Calculated properties

At the r²SCAN+rVV10 level, Sr2Pt2Sb (#15) shows a nearest neighbours (Pt–Sb) of 2.72 Å and a nearest neighbours (Sr–Pt) of 3.15 Å.
At the HSE06 level, SrAsSe2F (#129) shows a calculated band gap of 0.5 eV.
At the r²SCAN+rVV10 level, BaAgAuBi2 (#11) shows a nearest neighbours (Ag–Bi) of 2.81 Å, a nearest neighbours (Au–Bi) of 2.89 Å and a nearest neighbours (Ba–Au) of 3.38 Å.
According to r²SCAN, MgTcF6 (P-31c) has a distance to the next valence band of its spin of 0.00 eV.
At the r²SCAN level, MnFe3As4 (#6) shows a nearest neighbours (Fe–As) of 2.37 Å and a nearest neighbours (Mn–As) of 2.44 Å.
At the r²SCAN shifted to the HSE06 gap level, AgSbF6 (#163) shows a refractive index at long wavelengths of 1.49, an electronic permittivity of 2.22, a refractive index at 589 nm of 1.50, a birefringence at long wavelengths of 0.017, a birefringence at 589 nm of 0.020 and a Abbe number of 43.
At the r²SCAN level, Y2Ni3B6 (#65) shows an interband ε2 (3 eV) of 12 and an interband ε2 (5 eV) of 6.3.
At the r²SCAN level, Co3B (#62) shows a unscreened plasma energy of free electrons of 3.09 eV, a least unscreened plasma energy over polarisations of 2.91 eV, a plasmonic quality −ε1/ε2 at 633 nm of 0.21, a sunlight absorbed by an opaque piece of 36 %, a daylight through a 10 nm film of 19 % and a mean interband ε2 from 800 to 2500 nm of 59.
According to r²SCAN+rVV10, Ag5AuTe6 (#12) has a permittivity at 633 nm (ε1) of -8.1 and a permittivity at 633 nm (ε2) of 3.3.
At the r²SCAN+rVV10 level, K2ZnCl4 (#62) shows a mean Bader basin volume (K) of 21.7 Å³, a mean Bader basin volume (Zn) of 12.2 Å³ and a mean Bader basin volume (Cl) of 33.8 Å³.
At the r²SCAN level, MgHgSnS4 (#74) shows an electrons per atom (filled shells, Hg 5d) of 9.9, a band centre from the valence band top (filled shells, Hg 5d) of -6.02 eV, an electrons per atom (filled shells, Sn 5s) of 1.2, a band centre from the valence band top (filled shells, Sn 5s) of -7.70 eV, an electrons per atom (filled shells, Sn 5p) of 2.0 and an electrons per atom (filled shells, S 3p) of 4.9.
At the r²SCAN level, Pd3RhTe2 (#72) shows a colour CIELAB (L*) of 77, a colour CIELAB (a*) of 4, a colour CIELAB (b*) of 7 and a colour CIELAB (C*) of 8.
According to r²SCAN, La2Rh3PtAs4 (#115) has a mean Bader basin volume (La) of 20.7 Å³, a mean Bader basin volume (Rh) of 18.2 Å³, a mean Bader basin volume (Pt) of 21.1 Å³ and a mean Bader basin volume (As) of 17.8 Å³.
According to r²SCAN+U, Ca3Fe3(AsO4)4 (#14) has a mean electron effective mass of 0.51 m_e.
At the r²SCAN level, TaFeIrZn (F-43m) shows a formation energy of -0.3 eV/atom.
According to r²SCAN+rVV10, KTl2AcBr6 (#14) has a calculated least direct gap with spin-orbit coupling of 3.78 eV.
At the r²SCAN level, KYbP2O7·2H2O (#14) shows a net magnetic moment of 0.1 μB/atom.
According to r²SCAN with spin–orbit coupling, Mg2HgZnS4 (I-42m) has a valence spin splitting of 2 meV, a valence spin splitting coefficient α of 0.14 eV Å and a conduction spin splitting of 0.00 meV.
At the r²SCAN+rVV10 level, CsY(SeO3)Cl2 (P21/c) shows a field gradient Vzz (Se) of -35.5 ×10²¹ V/m² and a field gradient's asymmetry (Se) of 0.15.
According to r²SCAN, LaMn6Sn4Ge2 (P6/mmm) has a volume of 19 Å³/atom.
According to HSE06, K2LiBaBr5 (Cmc21) has a calculated least direct gap of 5.46 eV and a calculated band gap with spin-orbit coupling of 5.36 eV.
At the r²SCAN+rVV10 level, recoil-free γ-ray resonance absorption by tin-119 in BaCu2SnSe3S (#1) shows an isomer shift against CaSnO3 or SnO2 (Sn) of 1.70 mm/s, a quadrupole splitting (Sn) of -0.28 mm/s, a field gradient Vzz (Sn) of 3.31 ×10²¹ V/m² and a field gradient's asymmetry (Sn) of 0.33.
According to r²SCAN, LaPd2Si (#62) has a plasma frequency of 2.29 eV, a rms Fermi velocity of 3.12 ×10⁵ m/s, a resistivity times mean free path of 31.6 ×10⁻¹⁶ Ω m², a lowest plasma frequency of 1.61 eV, a highest plasma frequency of 2.58 eV and a resistivity times mean free path along best axis of 25.3 ×10⁻¹⁶ Ω m².
At the r²SCAN level, Sc6Ge2PTe3 (#12) shows a states at Fermi level with spin-orbit coupling of 0.25 per eV per atom.